First-principles data

the study of doping limits (r²SCAN, against HSE06's band edges) predicts that zinc-blende BeO has a n-type doping limit below the conduction-band bottom of 1.48 eV, a p-type doping limit above the valence-band top of 0.63 eV and a lower doping limit of 0.63 eV.

r²SCAN gives Pt2Mo-type MoNi2 (Immm) a bulk modulus of 257 GPa.